Formula	Symmetry	System	Functional	CBM depth below vacuum [eV]
monoclinic hafnium triselenide	P21/m, monoclinic	two-dimensional crystal, 1-layer slab	mBEEF	4.92
orthorhombic B2NP(110) surface	Pmc21, orthorhombic	12.5 Å thick film	SCAN	4.09
La2Zr2O5Te2	I4/mmm	(101) surface, 12.2 Å film	hybrid DFT (HSE06)	1.98
tetragonal CaB2C2(100) surface	I4/mcm, tetragonal	8.0 Å thick film	DFT (PBEsol)	3.66